DFT results

With DFT (PBEsol), we obtain for AgGaSeTe in I2_12_12_1, #24 a V/N of 27 Å^3/atom.

Calculations on AuSn8Sb in C222, #21 (+1.5% biaxial strain in the (001) plane) with PET-OMAD-S (machine-learned potential) yield a V/N of 27 Å^3/atom.

Calculations on BFO in R3c, #161 (+2% biaxial strain in the (10-10) plane, other dimensions held) with HSEsol yield a maximum local spin moment of 3.978 μ_B. Measurements on unstrained BiFeO3 (perovskite, R3c) find an ordered moment of 3.7 μB (for Fe, neutron diffraction).

With DFT (PBEsol), we obtain for CoRu2 in Fm-3m, #225 a V/N of 14 Å^3/atom.

With r2SCAN meta-GGA, we obtain for KScSn2O6 in P4/mmm, #123 a theoretical density of 5.449 g/cc, a mean distance to the closest neighbouring atom of 2.148 Å, a unit-cell parameter a of 3.984 Å, a lattice parameter c of 8.014 Å and an average nearest-neighbor distance at the 6-coordinate Sn site of 2.017 Å.

Calculations on Rb4FeSbCl12 in P4/mmm (-3% biaxial strain in the (001) plane) with DFT-LDA yield a total magnetic moment per atom of 0.3 μB per atom.

Calculations on PbSc2Te4 in R-3m, #166 with rVV10 yield a compression modulus of 33 GPa.

Calculations on copper(II) oxide in P4_2/mmc, #131 with AM05 yield a theoretical band-gap energy of 0.0 eV.